Simulation summary

Within ωB97M-V/C-PCM//B3LYP-D4 with no outer waters and a literature proton hydration energy, the loss of H⁺ from [Ni(OH)2(H2O)4]⁺ to give [Ni(OH)3(H2O)3] in water (remark: the same calculation in ωB97M-V/SMD missed its lab check) is found to have a pKa (25 °C) of 3.5.
Within r2SCAN on HSE06 geometries, As on the N site in wurtzite gallium nitride [P6_3mc, No. 186] (charge +1, spin 1/2, about C1 symmetry, nucleus: N with 4 Ga at 1.93 to 1.97 Å, 3.2 Å from the atom with the most spin) (remark: in a test radical the isotropic part was over 25% off the all-electron value) is found to have an a_iso(¹⁴N) of 9.84 MHz and a ¹⁴N dipolar HFCC A_dip (A∥ = A_iso + 2A_dip) of 4.58 MHz.
Within transition-state theory on optB88-vdW//r2SCAN+rVV10, the reaction C8H11O3Si* + H* → C8H12O3Si at a full inhibitor layer of trimethoxy(phenyl)silane (bound by SiPh(OMe)3 + H* → SiC8H11O2* + CH4O; 2.1 per nm²) on amorphous SiO2 with 4.1 OH/nm² (surface cell area 1.45 nm²) (remark: r2SCAN+rVV10 missed its lab check on layers' densities and losses; one patch of a glass that a learned potential made; the reference surface relaxed to a lower form; the slab has a lower form; with estimated vibrations) is found to have a log10 of the net rate per site in s⁻¹ at 150 °C, ignoring competing reactions of -16.2, a log10 of the net rate per site in s⁻¹ at 250 °C, ignoring competing reactions of -9.4, a log10 of the net rate per site in s⁻¹ at 350 °C, ignoring competing reactions of -4.8 and a log10 of the net rate per site in s⁻¹ at 450 °C, ignoring competing reactions of -1.5.
Within scalar-relativistic MP2, the beryllium–zirconium neutral-atom pair in isolation (lowest-lying state found, measured from the free-atom dissociation limit) (remark: not checked against measurements) is found to have an interaction energy at a separation of 1.4 Å of 5.903 eV, an interaction energy at a separation of 1.5 Å of 4.017 eV, an interaction energy at a separation of 1.6 Å of 2.692 eV, an interaction energy at a separation of 1.8 Å of 1.044 eV, an interaction energy at a separation of 2 Å of 0.442 eV and an interaction energy at a separation of 2.2 Å of 0.005 eV.
the aqueous cleavage of the Y-O bond of Y(OH)2(H2O)-OSi(OH)3 (a cluster model of a silicate of Y) by H3PO4 (3 further explicit waters, etchant at 1 mol/L, a path on which the metal first binds the new group) was studied in LC-ωPBE-D3(BJ)/SMD//B3LYP-D4 (remark: this method missed its lab check; the change with temperature is unreliable; rough, as its top isn't a saddle; the metal has fewer neighbors than in many solids, so may react far more easily than its film; the metal may hold too few waters; ωB97M-V's barriers on metals are below measured ones; forms with a further bridge, which can be much lower, were left out), where its lg(k/s⁻¹) per bond from Eyring theory at 80 °C and c(etchant) = 1 mol/L equals 6.2 and its lg(k/s⁻¹) per bond from Eyring theory at 160 °C and c(etchant) = 1 mol/L equals 7.3.
Within transition-state theory with Eckart tunneling on ωB97M-V//ωB97X-D3(BJ), the gas-phase reaction HfCpCl3 + HOSiH2OSiH2OH → Hf(OSiH2OSiH2OH)Cl3 + CpH (path: direct proton transfer from the second OH; second reactant: a molecular model of a pair of neighbouring silanols; surface modeled: silica) (remark: not checked against measurements) is found to have a common logarithm of the high-pressure limiting rate coefficient in cm³ molecule⁻¹ s⁻¹ at 100 °C of -20.9, a common logarithm of the high-pressure limiting rate coefficient in cm³ molecule⁻¹ s⁻¹ at 200 °C of -20.3, a common logarithm of the high-pressure limiting rate coefficient in cm³ molecule⁻¹ s⁻¹ at 300 °C of -19.8 and a common logarithm of the high-pressure limiting rate coefficient in cm³ molecule⁻¹ s⁻¹ at 400 °C of -19.5.
Within HSE06 hybrid DFT, ZnInGaO4 [R3m] (ordered model) is found to have an on-site spring constant k_min of indium in the most compliant direction of 10.3 eV/Å², an In self-force constant in the principal direction of intermediate stiffness of 19.5 eV/Å² and a largest eigenvalue of the on-site force-constant matrix of In of 19.5 eV/Å².
Within PBE0-D3(BJ)//ωB97X-D3(BJ), the gas-phase dissociation Mg(EtCp) → Mg + EtCp (remark: not checked against measurements) is found to have an energy required to break the bond at T = 0 K of 1.88 eV.